Simulation summary

| formula | symmetry | case | method | isotropic ¹³C hyperfine coupling a [MHz] | axial ¹³C hyperfine coupling b (A∥ = a + 2b) [MHz] | net spin on the atom (in its Voronoi cell) [electrons] | net s spin on the atom (in its PAW sphere) [electrons] |
|---|---|---|---|---|---|---|---|
| 4H-SiC | P63mc | S on Si's site, 4H polytype, charge -1, spin 1/2, on the quasi-cubic site of Si, about Cs symmetry, nucleus: C with 4 Si at 1.88 to 1.89 Å, 2.96 Å from the atom with the most spin, mean of 2 alike | DFT-HSE06 | 20.8 | 0.31 | 0.012 | 0.003 |